Simulation summary

Formula	Case	Method	Remark	Result
CH4 adsorbed on fluorinated bixbyite In2O3(111), with 10.1 F per nm²	coverage 0.56 per nm², intact	r2SCAN+rVV10	not checked against measurements; one of several forms of this termination	adsorption energy (negative if bound) -0.31 eV
H2O adsorbed on PF3-precovered Ir(111) with 2.9 PF3 per nm²	supercell area of 1.03 nm²	r2SCAN+rVV10//rev-vdW-DF2	the same calculation in rev-vdW-DF2 missed its lab check on clean surfaces	adsorption energy E_ads (negative = bound) -0.69 eV; shift in adsorption energy vs. the clean surface (positive if weaker) 0.01 eV
N2O on Mo(110) in the presence of preadsorbed EtCp (2.3 ligands/nm²)	supercell area of 1.75 nm²	RPBE//rev-vdW-DF2	the same calculation in rev-vdW-DF2 missed its lab check on clean surfaces; an adsorbed state may be short-lived; it may split as it lands	adsorption energy E_ads (negative = bound) -1.70 eV
Ru(CH3)Cp(CO)2 adsorbed on Ru(0001) precovered with 7.5 CO per nm²	supercell area of 1.59 nm²	optB88-vdW//rev-vdW-DF2	the same calculation in rev-vdW-DF2 missed its lab check on clean surfaces	adsorption energy E_ads (negative = bound) -2.23 eV
Al(CH3)2Cl adsorbed on Al/Ir-terminated IrAl(110) precovered with 15.6 Ir per nm²	1.02 nm² cell	RPBE//rev-vdW-DF2	the same calculation in rev-vdW-DF2 missed its lab check on clean surfaces; a bond is so stretched that an adsorbate may be little more than its pieces; an adsorbed state may be short-lived; it may split as it lands	adsorption energy E_ads (negative = bound) -1.12 eV; shift in adsorption energy vs. the clean surface (positive if weaker) -0.26 eV
Co(CO)3(NO) adsorbed on TiN(111), with a full layer of NH in the places of the next N	coverage 1.08 per nm², intact	r2SCAN+rVV10	not checked against measurements; an idealized termination	adsorption energy (negative if bound) -0.55 eV
O2 on the (101) surface of α-cristobalite SiO2 carrying 4.9 OCH3 groups per nm²	molecularly adsorbed at 0.61 per nm²	ωB97M-V//r2SCAN+rVV10	not checked against measurements; at best metastable, as a reacted form is lower in r2SCAN+rVV10	adsorption energy (negative if bound) -0.12 eV
CH3/Al3Ti(110) (Al termination, CH3CH(CH3)O precoverage 3.6 nm⁻²)	supercell area of 1.4 nm²	RPBE//rev-vdW-DF2	the same calculation in rev-vdW-DF2 missed its lab check on clean surfaces	adsorption energy E_ads (negative = bound) -1.23 eV; shift in adsorption energy vs. the clean surface (positive if weaker) 0.38 eV
RhF6 adsorbed on Al/Rh-terminated RhAl(110) precovered with 3.0 CH3CH(CH2)CH3 per nm²	1.01 nm² cell	optB88-vdW//rev-vdW-DF2	the same calculation in rev-vdW-DF2 missed its lab check on clean surfaces; it may split as it lands	adsorption energy E_ads (negative = bound) -7.72 eV
SiH2Br2 surface species on ScSi(010) with Sc and Si in the topmost layer (axis lengths c < a < b)	-	optB88-vdW//rev-vdW-DF2	the same calculation in rev-vdW-DF2 missed its lab check; an adsorbate has partly split; some starts fell apart, so it may be short-lived	adsorption energy E_ads (negative = bound) -3.30 eV; formation energy relative to HBr(g), SiH4(g) and H2(g) -4.87 eV
O3 on hexagonal La2O3(0001) after fluorination, bearing 15.0 F per square nanometre	molecularly adsorbed at 0.83 per nm²	ωB97M-V//r2SCAN+rVV10	not checked against measurements; one of several forms of this termination; the surface is metastable, as it has a lower form; a bond of the surface opens	adsorption energy (negative if bound) -0.45 eV
Ni(CH2CHCH2)2 adspecies on the Al termination of NiAl(100)	-	optB88-vdW//rev-vdW-DF2	the same calculation in rev-vdW-DF2 missed its lab check	adsorption energy E_ads (negative = bound) -3.73 eV; formation energy relative to Ni(s), CH4(g) and H2(g) 3.53 eV